Simulation summary

| crystal | space group | case | experimental value | functional | remark | surface energy [J/m^2] |
|---|---|---|---|---|---|---|
| CaNi2In2 | I4/mmm, No. 139 | (100) slab, 4.3 Å slab | - | SevenNet-l3i5 (machine-learned potential) | - | 0.6 |
| Ga2Al2NP3 | R3m, No. 160 | (11-20) slab, 7.3 Å slab | - | HISS | doubtful: it includes the strain energy of another functional's geometry | 0.6 |
| CoPt | P-3m1, No. 164 | (10-10) slab, 6.9 Å slab | - | HSE06 hybrid DFT | doubtful: it includes the strain energy of another functional's geometry | 1.7 |
| Sc2Cu2Sn | P4/mbm | (100) surface, 3.5 Å film | - | PET-MAD-S 1.6 (machine-learned potential) | - | 1.5 |
| InGa2Al2N5 | I4mm | (110) surface, 6.4 Å film | - | GGA-PBEsol | - | 0.9 |
| Sc3NiC4 | Immm, No. 71 | (100) slab, 8.5 Å slab | - | r²SCAN+rVV10 | - | 2.5 |
| fcc Ag | - | (311) slab, 15.9 Å slab | Ag (Fm-3m): mean surface energy = 1.14 J/m² (crystal-vapor) | TM | doubtful: it includes the strain energy of another functional's geometry | 1.4 |
| Mg3Y3Rh2Zn | P-62m, No. 189 | (10-10) slab, 6.4 Å slab | - | r²SCAN+D3(BJ) | - | 1.5 |
| In2BSb3 | I-4m2, No. 119 | (100) slab, 6.4 Å slab | - | HSE06 hybrid DFT | doubtful: it includes the strain energy of another functional's geometry | 0.4 |
| D019 Co3Pt | P63/mmc | (0001) surface, 4.1 Å film | - | EAM (force field) | - | 2.4 |
| Ba3O | Cmme | (110) surface, 9.0 Å film | - | HSE06 hybrid DFT | doubtful: it includes the strain energy of another functional's geometry | 0.3 |
| Ag2CuIn4 | C2/m, No. 12 | (001) slab, 10.8 Å slab | - | r²SCAN+rVV10+SOC | doubtful: it includes the strain energy of another functional's geometry | 0.9 |